DFT results

Within DFT-r2SCAN, NiMn₃ (space group P6₃/mmc) is found to have a cell length a of 4.927 Å, a cell length c of 3.935 Å, a volumetric mass density of 8.974 g cm⁻³, an average distance from each atom to its closest neighbor of 2.392 Å and a minimum interatomic distance of 2.369 Å.

Within HSE03, the (10-10) surface plane of Ni₂Si (space group P-62m) (22.1 Å slab) is found to have a near-Fermi-level density of states (DOS, window half-width ≈ 0.2 eV) of 0.302 states/eV per atom.

A Ta substitutional on Al in rhombohedral perovskite AlLaO₃ (substituted fraction x = 1/8) was studied in PBEsol+SOC (remark: doubtful: differences from other cells or methods may come from unequal k-meshes, smearings or other settings), where its highest spin magnetic moment among all atomic sites equals 0.898 μ_B.

Within DFT-PBEsol, an Al substitutional on Zn (site 1 of 3) in Zn₄Ag₃MgBa₂ (space group C222) (substituted fraction x = 1/12) is found to have a near-Fermi-level density of states (DOS, window half-width ≈ 0.4 eV) of 0.576 states/eV per atom.

Ag₄Y₄Se₃STe₄ (space group Cm) was studied in DFT (LDA), where its computed E_g equals 1.52 eV.

Within DFT-r2SCAN, a (001) film of Ta4Au (about 11 Å thick ({110} on the underlying cubic axes)) is found to have a near-Fermi-level density of states (DOS, window half-width ≈ 0.2 eV) of 0.796 states/eV per atom.

Within DFT-r2SCAN, GaCa₂Si (space group Amm2) is found to have a cell length a of 4.085 Å, a cell length b of 4.445 Å, a cell length c of 11.03 Å, a volumetric mass density of 2.951 g cm⁻³, an average distance from each atom to its closest neighbor of 2.825 Å and a minimum interatomic distance of 2.526 Å.

VZrO₄F (space group C2/m) was studied in DFT-r2SCAN, where its computed widest gap in the density of states around E_F equals 3.055 eV and its computed HOMO-LUMO energy gap ΔE_HL equals 3.055 eV.

MnLi₃O₄ (space group Pmn2₁) was studied in SOGGA, where its highest spin magnetic moment among all atomic sites equals 1.618 μ_B.

A thin (010)-oriented layer of AgFeY₃ (about 8 Å thick, orientation given in the ordered crystal's axes, with zinc in place of the outermost silver) was studied in DFT-r2SCAN, where its WF equals 2.90 eV.

Within DFT-PBEsol, a thin (010)-oriented layer of AgLa₂Si (about 9 Å thick, orientation given in the ordered crystal's axes, with lithium in place of the outermost silver) is found to have a near-Fermi-level density of states (DOS, window half-width ≈ 0.2 eV) of 0.970 states/eV per atom.

The (110) surface of Sc2InAlN4 (space group P4/mmm) (6.7 Å film) was studied in MACE-MPA-0+D3(BJ) (machine-learned potential), where its surface energy equals 1.36 J/m^2.

Within PET-OMAD-S (machine-learned potential), the (100) surface plane of HfO₂ (space group C2/m) (7.7 Å slab) is found to have a surface energy of 1.12 J/m^2.

The (110) surface plane of SnIr₂Sc₃ (space group P4/mmm) (8.8 Å slab) was studied in HISS+SOC (remark: doubtful: it includes the strain energy of another functional's geometry), where its surface energy equals 1.67 J/m^2.

Sn₃CaGeO₉ (space group C2) was studied in MACE-MPA-0 (machine-learned potential), where its enthalpy of formation equals -1.87 eV atom⁻¹.

The (100) surface of Y2AuSi2 (space group P4/mbm) (10.2 Å film) was studied in DFT-r2SCAN, where its computed E_g equals 0.00 eV.